Calculations on a Na$_2$LiRhH$_6$(110) slab (Fm-3m, No. 225) (7.6 Å thick film) with WC yield a calculated band gap of 2.66 eV.
Calculations on an indium oxide(11-20) slab (R-3, No. 148) (8.3 Å thick film) with DFT-r2SCAN yield an ionization energy of 6.87 eV. In experiments on In2O3 (Ia-3), the ionisation energy is 8.15 eV.
Calculations on the neutral O$_{\mathrm{i}}$ defect in Mg$_2$Cd$_4$S$_3$Se$_3$ (P3m1, No. 156) (36-atom cell, μ$_i$ = μ$_i$(pure element)) with DFT-HSE06 yield a formation energy of -0.27 eV.
Calculations on the neutral Rh$_{\mathrm{V}}$ defect in V$_2$RhC (P6$_3$/mmc, No. 194) (supercell of 32 atoms) with HISS yield a density of states within about 0.4 eV of the Fermi level of 0.481 states/eV per atom.
With MACE-MPA-0 (machine-learned potential), we obtain for the Zn$_{\mathrm{Ga}}$ defect in a sheet of BiSb$_2$GaSe$_6$ (substitution level 1/4) a substitution energy of 0.21 eV.
With DFT-HSE06, we obtain for a neutral Se vacancy (site 5 of 6) in a sheet of TiSnSSe3 (36-atom cell, from the pure elements) (remark: doubtful: it includes the strain energy of another functional's geometry) a formation energy of 0.54 eV.
With r2SCAN+SOC, we obtain for the neutral Cu$_{\mathrm{Sc}}$ defect (14-fold site) in Sc$_4$Rh$_3$Cu (P4/mmm, No. 123) (32-atom cell, μ$_i$ = μ$_i$(pure element)) (remark: doubtful: it includes the strain energy of another functional's geometry) a formation energy of 1.66 eV.
Calculations on the neutral Vac$_{\mathrm{Al}}$ defect (site 2 of 4) in Ga$_3$Al$_5$As$_8$ (Cm, No. 8) (supercell of 32 atoms) with DFT-r2SCAN (remark: doubtful: the moment doesn't fit the electron count, so bands are partly filled on this k-mesh) yield a net spin moment of the cell of 1.369 μB and a largest spin moment on one atom of 0.228 μB.
With PET-MAD-S 1.6 (machine-learned potential), we obtain for In$_6$GaN$_7$ (I-4m2, No. 119) a shear modulus (Hill average) of 58.78 GPa, a Young's modulus (Hill average) of 155.2 GPa, an elastic constant C11 of 244.6 GPa, an elastic constant C12 of 61.65 GPa, an elastic constant C13 of 123.0 GPa and an elastic constant C33 of 190.3 GPa.
Calculations on a V$_7$W$_2$Mo$_2$(001) slab (C2/m, No. 12) (11.4 Å thick film) with DFT-HSE06 yield a work function of 4.16 eV.
Calculations on a NbCu$_2$Zn$_3$(110) slab (P4/mmm, No. 123) (4.0 Å thick film) with DFT (LDA) yield a density of states within about 0.2 eV of the Fermi level of 0.582 states/eV per atom.
Calculations on Ta$_{19}$MoNb$_4$C$_{12}$ (P3m1, No. 156) with DFT-HSE06 yield a density of states within about 0.4 eV of the Fermi level of 0.232 states/eV per atom.
With DFT-r2SCAN, we obtain for the neutral Vac$_{\mathrm{Zn}}$ defect (4-fold site) in zinc orthotitanate (Imma, No. 74) (supercell of 28 atoms) a net spin moment of the cell of 2.001 μB and a largest spin moment on one atom of 0.199 μB.
Calculations on an IrInO$_4$(001) slab (P2/c, No. 13) (10.6 Å thick film) with SCAN+rVV10 yield a work function of 5.99 eV.
Calculations on LaIn$_2$ScO$_6$ (P1, No. 1) with DFT-r2SCAN yield a volume of 14.1 Å³/atom.
With AM05, we obtain for the Hf$_{\mathrm{Y}}$ defect (site 4 of 4) in Y$_4$Sc$_3$InN$_8$ (Imm2, No. 44) (substitution level 1/8) a calculated gap between filled and empty levels of 0.000 eV.